According to HSE12, the (11-20) face of NaLuSe2 (space group No. 166) (10.0 Å film) has a calculated bandgap of 2.91 eV.